Calculated properties

Formula  Case  Method  Remark  Result
(V_S + H) complex near the h-BN/monolayer-MoS2 interface  1.5 Å into the monolayer MoS2 from interface 1  TASK  one site in one model; one charge is only metastable; includes a wider rearrangement of the stack; the same calculation in HSE06 missed its lab check  transition level above valence band of monolayer MoS2 (-1/-2) 2.44 eV
interstitial H near the interface of amorphous Al2O3 on monolayer MoS2  0.4 Å into the amorphous Al2O3 from interface 1, bonded to 1 O at charge +1, bonded to 1 S at charge -1  TASK  one site in one model; one charge is only metastable; the same calculation in HSE06 missed its lab check  transition level above valence band of monolayer MoS2 (+1/-1) 2.73 eV
O vacancy near the a-SiO2/monolayer-MoS2 interface  3.2 Å into the amorphous SiO2 from interface 2, at a site bonded to 2 Si  HSE06+D3(BJ)  one site in one model; one charge is only metastable; not converged with the cell's size; this method missed its lab check  transition level above valence band of monolayer MoS2 (+2/+1) -0.15 eV; transition level below conduction band of monolayer MoS2 (+2/+1) 2.27 eV; transition level above valence band of amorphous SiO2 (+2/+1) 2.61 eV; transition level below conduction band of amorphous SiO2 (+2/+1) 4.86 eV; transition level above valence band of monolayer MoS2 (+2/0) -0.58 eV; transition level below conduction band of monolayer MoS2 (+2/0) 2.70 eV
interstitially incorporated H close to where an amorphous HfO2 film meets a single layer of MoS2  0.4 Å into the monolayer MoS2 from interface 2, bonded to 1 O at charge +1, bonded to 1 S at charge -1  HISS  one site in one model; a metastable level in HSE06; the same calculation in HSE06 missed its lab check  transition level above valence band of monolayer MoS2 (0/-1) 1.82 eV